[r2SCAN+rVV10] ZnIn₄P₄S in R3m, no. 160, 300 K: cubic forces at classical thermal displacements percent of harmonic = 18, four phonon percent of heat carrying phonons scattering = 17, tunnelling percent of conductivity = 1
[r2SCAN meta-GGA] Na₃La₉O₃(BO₃)₈ in P6̄2m, no. 189, 300 K: cubic forces at classical thermal displacements percent of harmonic = 13, four phonon percent of heat carrying phonons scattering = 6, tunnelling percent of conductivity = 25
[r2SCAN+U] CsMnF₄ in P4/n, no. 85, 300 K: cubic forces at classical thermal displacements percent of harmonic = 21, four phonon percent of heat carrying phonons scattering = 29, tunnelling percent of conductivity = 39
[r2SCAN+rVV10] 3R-MoSeS in R3m, at 300 K: cubic forces at classical thermal displacements percent of harmonic = 12, four phonon percent of heat carrying phonons scattering = 1, tunnelling percent of conductivity = 0.00
[r2SCAN meta-GGA] CuVO₃F in P1̄, no. 2, 300 K: cubic forces at classical thermal displacements percent of harmonic = 15, four phonon percent of heat carrying phonons scattering = 9, tunnelling percent of conductivity = 10
[r2SCAN+rVV10] BaAgScTe₃ in Cmcm, no. 63, 300 K: cubic forces at classical thermal displacements percent of harmonic = 23, four phonon percent of heat carrying phonons scattering = 12, tunnelling percent of conductivity = 11
[r2SCAN meta-GGA] W, 300 K: cubic forces at classical thermal displacements percent of harmonic = 8, four phonon percent of heat carrying phonons scattering = 12, tunnelling percent of conductivity = 0.00
[r2SCAN+rVV10] In2GeS in I-42d, at 300 K: cubic forces at classical thermal displacements percent of harmonic = 20, four phonon percent of heat carrying phonons scattering = 23, tunnelling percent of conductivity = 1
[r2SCAN+rVV10] AmOBr in P4/nmm, no. 129, 600 K: cubic forces at classical thermal displacements percent of harmonic = 22, four phonon percent of heat carrying phonons scattering = 20, tunnelling percent of conductivity = 4
[r2SCAN meta-GGA] Cu₂InBS₄ in I4̄, no. 82, 600 K: cubic forces at classical thermal displacements percent of harmonic = 26, four phonon percent of heat carrying phonons scattering = 22, tunnelling percent of conductivity = 11
[r2SCAN+U] Mg₂MoO₄ in P4₁22, no. 91, 600 K: cubic forces at classical thermal displacements percent of harmonic = 22, four phonon percent of heat carrying phonons scattering = 5, tunnelling percent of conductivity = 11
[r2SCAN+rVV10] Ba₃SeS₂ in P3̄m1, no. 164, 600 K: cubic forces at classical thermal displacements percent of harmonic = 28, four phonon percent of heat carrying phonons scattering = 14, tunnelling percent of conductivity = 7